{"compound": "amorphous SiO2 surface with an OH density of 4.1 nm⁻²", "system": "reaction O-H* + HfCl4 → O-HfCl3* + HCl at a full inhibitor layer of (dimethylamino)trimethylsilane (bound by SiMe3(NMe2) + H* → SiC3H9* + C2H7N; 2.8 per nm²), less one molecule per cell,, simulation cell cross-section 1.45 nm²", "method": "ωB97M-V//r2SCAN+rVV10", "remark": "not checked against measurements; one patch of a glass that a learned potential made; the slab has a lower form", "apparent barrier (transition state vs. separated reactants) [eV]": -0.23, "activation barrier from the adsorbed state [eV]": 0.82, "transition-state destabilization by the inhibitor (positive if raised), inhibited minus uninhibited surface at their respective best sites [eV]": 0.49, "ΔEr for forming the adsorbed products from the non-interacting reactants [eV]": -0.61, "E(separated products) − E(separated reactants) [eV]": -0.16}
{"compound": "bare W(110) slab", "system": "reaction SiH2I2 → SiH2I* + I* at a full inhibitor layer of butanethiol (bound by BuSH → C4H9* + S* + ½ H2; 2.7 per nm²), simulation cell cross-section 1.48 nm²", "method": "r2SCAN+rVV10", "remark": "not checked against measurements; the inhibitors move aside, over an unknown barrier; the top may be a constrained point on the way into the layer", "apparent barrier (transition state vs. separated reactants) [eV]": 0.36}
{"compound": "NH2/NH-terminated amorphous Si3N4 (4.3 NH2/nm², 4.3 NH/nm²)", "system": "reaction WF6 → WF5* + F* at a full inhibitor layer of acetic acid (bound by AcOH + NH2* → C2H3O2* + NH3; 4.3 per nm²), less one molecule per cell,, simulation cell cross-section 1.16 nm²", "method": "rev-vdW-DF2//r2SCAN+rVV10", "remark": "not checked against measurements; its edge-sharing tetrahedra may be unusually reactive; one patch of a glass that a learned potential made; the slab has a lower form", "apparent barrier (transition state vs. separated reactants) [eV]": 0.12, "activation barrier from the adsorbed state [eV]": 0.60, "transition-state destabilization by the inhibitor (positive if raised), inhibited minus uninhibited surface at their respective best sites [eV]": 0.44, "ΔEr for forming the adsorbed products from the non-interacting reactants [eV]": -0.80}
{"compound": "bare Ru(0001)", "system": "reaction Ti(NMe2)4 → Ti(NMe2)3* + NMe2* (Ti(NMe2)4 = tetrakis(dimethylamido)titanium) at a full inhibitor layer of aniline (bound by aniline → C6H6N* + ½ H2; 1.9 per nm²), 1.57 nm² cell", "method": "optB88-vdW//r2SCAN+rVV10", "remark": "not checked against measurements; from a constrained structure, not a true saddle", "apparent barrier (transition state vs. separated reactants) [eV]": 0.51, "activation barrier from the adsorbed state [eV]": 1.61, "transition-state destabilization by the inhibitor (positive if raised), inhibited minus uninhibited surface at their respective best sites [eV]": 2.79}